{"compound": "one Hf adatom at the triangular-microfaceted B step of the Pt(111) surface", "method": "transition-state theory on PBEsol", "remark": "the same calculation in r2SCAN+rVV10 missed its lab check on barriers; the adatom is metastable, as it's lower once it enters or rearranges the surface; the prefactor is assumed, and may be tenfold off", "rate constant k(25 °C) per path for descent of the step by the exchange mechanism [s⁻¹]": 1.1e+11}